ωB97M-V//ωB97X-D3(BJ) run on gaseous VPhCl3, name: trichloro(phenyl)vanadium (remark: not checked against measurements) finished: vertical IE = 8.79 eV, IE_ad = 8.55 eV, vertical EA = 3.22 eV, adiabatic electron affinity EA_ad = 3.71 eV, vertical photodetachment energy of the anion = 4.09 eV
CCSD(T)//ωB97X-D3(BJ) run on gaseous [AlI3]2, name: aluminium triiodide dimer finished: vertical IE = 9.23 eV
ωB97M-V//ωB97X-D3(BJ) run on gaseous Mo(acac)3, name: tris(acetylacetonato)molybdenum (remark: not checked against measurements) finished: vertical IE = 6.43 eV, IE_ad = 5.77 eV
B2GP-PLYP-D3(BJ)//ωB97X-D3(BJ) run on gaseous MgCp(SiH3), name: (cyclopentadienyl)(silyl)magnesium (remark: not checked against measurements) finished: vertical IE = 8.84 eV, IE_ad = 8.09 eV, adiabatic electron affinity EA_ad = 0.12 eV, vertical photodetachment energy of the anion = 0.72 eV
PBE0-D3(BJ)//ωB97X-D3(BJ) run on gaseous Y(iPr)Cl2, name: dichloro(isopropyl)yttrium (remark: not checked against measurements) finished: vertical IE = 8.34 eV, IE_ad = 7.47 eV, vertical EA = 0.90 eV, adiabatic electron affinity EA_ad = 1.08 eV, vertical photodetachment energy of the anion = 1.23 eV
CCSD(T)//ωB97X-D3(BJ) run on gaseous AlMe3(thf), name: trimethyl(tetrahydrofuran)aluminium (remark: not checked against measurements) finished: vertical IE = 8.90 eV, IE_ad = 7.72 eV
PBE0-D3(BJ)//ωB97X-D3(BJ) run on gaseous BMe3(PMe3), name: trimethyl(trimethylphosphine)boron (remark: not checked against measurements) finished: vertical IE = 8.75 eV, IE_ad = 7.98 eV
CCSD(T)//ωB97X-D3(BJ) run on gaseous AlCl2(dmp), name: dichloro(3-dimethylaminopropyl)aluminium (remark: not checked against measurements) finished: vertical IE = 9.57 eV, IE_ad = 8.42 eV